Calculated properties

With DFT (r2SCAN), we obtain for an interstitial Ni solute atom in amorphous Si:H with c_H = 10 at.% (charge state 0, averaged over the lowest-energy site in each cell) (remark: not checked against measurements; a learned potential made the glass; the glass settled further in some cells) a solution energy referenced to bulk Ni of -0.61 eV and a solution energy relative to a free Ni atom of -5.20 eV.